Computed values

TaNiB [Cmcm], (001) surface, 9.1 Å film by PBEsol → work function Φ 4.51 eV
HfTi5In6 [Immm], (001) surface, 12.6 Å film by HSE06 → electronic density of states near the Fermi level (within about 0.2 eV) 0.692 states/eV per atom
Cr2B [I4/mcm], Sb substituting for Cr, 1 in 16 by AM05 (remark: doubtful: it includes the strain energy of another functional's geometry) → substitution energy E_sub 2.92 eV
VO2 [I4/m], (101) surface, 8.1 Å film by PBEsol → surface energy γ 0.82 J/m^2
GaAl3B2P6 [C2], As substituting for P (next to 2 Al and 2 B), 1 in 18 by PBEsol (remark: doubtful: the cell isn't fully relaxed) → substitution energy E_sub 0.39 eV
BiSbTe₃, neutral Te-on-Bi antisite (Te_Bi) in a sheet, 20-site supercell by PBEsol (remark: doubtful) → work function Φ 4.63 eV
NbTa₂P₃ [R32], (101̄0)-oriented surface, 8.2 Å thick layer by HSE06 (remark: doubtful: the average over energy may be far from the value at the Fermi level itself, and can even change the other way) → electronic density of states near the Fermi level (within about 0.2 eV) 0.204 states/eV per atom
Sr₆Te₃S₂Se [C2] by MACE-MPA-0 (machine-learned potential) → bulk modulus B 36 GPa
Ni₂IrSc₄ [R3̄m], (0001)-oriented surface, 21.5 Å thick layer by mBEEF → electronic density of states near the Fermi level (within about 0.2 eV) 0.500 states/eV per atom
HfNi2Si2 [I4/mmm], (100) surface, 3.7 Å film by PBEsol → work function Φ 4.48 eV
InZrSb₂ [Amm2], (010)-oriented surface, 4.0 Å thick layer by SCAN+rVV10 (remark: doubtful: it includes the strain energy of another functional's geometry) → surface energy γ 0.94 J/m^2
GaAuMg₆ [I4/mmm], (100)-oriented surface, 9.8 Å thick layer by PET-MAD-S 1.6 (machine-learned potential) → surface energy γ 0.69 J/m^2
η-carbide-type Cu₂Ti₄O, Ti-site Cr (Cr_Ti) (6-fold site), 1 out of 16 by r2SCAN → substitution energy E_sub 1.26 eV
Co₂YSi₂ [I4/mmm], (100)-oriented surface, 9.6 Å thick layer by HISS (remark: doubtful: it includes the strain energy of another functional's geometry) → surface energy γ 2.66 J/m^2
NiSeO₄ [Cmcm] by r2SCAN → computed maximum gap around the Fermi energy 1.952 eV, computed occupied-unoccupied gap 1.952 eV
Ti₇ZrO₄ [P3m1] by SevenNet-l3i5 (machine-learned potential) → volume per atom 12.7 Å³ per atom